Compound, Symmetry, Case, Functional, Result
tetragonal Ti2Co3Al, #123, -, DFT-r2SCAN, D(E) averaged from about 0.2 eV below to about 0.2 eV above EF 0.385 states/eV per atom; spin polarisation near the Fermi level 79.33 %; largest local magnetic moment (spin contribution) 1.338 Bohr magnetons
V9Nb2, C2/m, at 9 GPa, DFT-PBEsol, D(E) averaged from about 0.4 eV below to about 0.4 eV above EF 1.492 states/eV per atom
tetragonal LiCuBi2O2S2, #115, -, MACE-MPA-0+D3(BJ) (machine-learned potential), "elastic constant C44 34.04 GPa; Poisson's ratio (Voigt–Reuss–Hill average) 0.306; speed of sound (longitudinal, polycrystalline) 4.001 km/s; isotropic aggregate VS 2.115 km/s; elastic Debye temperature θD 280.7 K"
orthorhombic SnCd3Se4, #47, -, DFT-r2SCAN, atomic volume 24.0 Å³ per atom